optPBE-vdW gives Sc2Ti2GaGe [P4mm, tetragonal] (superlattice with a 1 + 1 repeat) a R(589 nm) of 52.00 %, a refractive index n (λ = 589 nm) of 2.970, an extinction coefficient k at 589 nm of 2.998, a refractive index n (λ = 193 nm) of 1.427 and an extinction coefficient k at 193 nm of 2.585.
rev-vdW-DF2 predicts that NbMoSe4 [R3m, rhombohedral] (superlattice with a 2 + 2 repeat) has a heat of formation of -0.77 eV atom⁻¹.